Calculated properties

harmonic transition-state theory on RPBE//rev-vdW-DF2 predicts that the elementary step C2H4* + * → CH2CH* + H* on Al3Ti(110) with Al termination (remark: the reactant is unbound in this method, so this means little) has a log10 of the forward rate constant in s⁻¹ at 200 °C of 5.5, a log10 of the forward rate constant in s⁻¹ at 300 °C of 6.8 and a log10 of the forward rate constant in s⁻¹ at 400 °C of 7.8.
ωB97M-V/SMD//B3LYP-D4 with no outer waters gives the aqueous half-reaction [VOF3(OH)(H2O)]⁻ + H⁺ + e⁻ ⇌ [VOF3(H2O)]⁻ + H2O (remark: this method missed its lab check; the method's mean absolute error on like measurements is 0.49 V) a standard reduction potential vs. SHE of 1.23 V.